* clean Si(001)-(2×1) surface, band of the Si-H stretch of SiH bonded to three Si (one mode per cell) at the reacting site after the step SiH3CH3(g) → SiH2CH3* + H* (at the two atoms of one dimer (bare Si and bare Si)), 2.4 nm² cell: PBEsol (remark: the product may have lower forms) mean internuclear distance r of the bonds taking part in the stretch 1.509 Å
* amorphous SiO₂ surface carrying 4.1 × 10¹⁴ OH/cm², band of the O-H stretch of hydrogen-bonded OH bonded to Hf and Si (one mode per cell) at the reacting site before the step O-H* + O-HfCl3* → (O)2HfCl2* + HCl (earlier: HfCl4 binds at O-H and loses Cl as HCl), 1.5 nm² cell: rev-vdW-DF2 (remark: one small patch, and a learned potential made the glass) mean internuclear distance r of the bonds taking part in the stretch 0.993 Å